Calculated properties

We ran DFT-r2SCAN on a self-trapped hole center in the peroxide configuration (q = +2) in a low-density (4.75 g/cm³) a-InGaZnO4 model (charge +2, as a peroxide ion, with O bonded to In at 2.11 Å, Zn at 2.23 Å, and O bonded to Zn at 1.92 Å, Zn at 2.08 Å) (remark: a learned potential made the glass; the holes would rather be in the valence band) and found that its O-O bond length is 1.511 Å, its highest harmonic wavenumber of the defect's atoms, with the host held is 842 cm-1 and its mean Bader charge of that O is -0.69 e.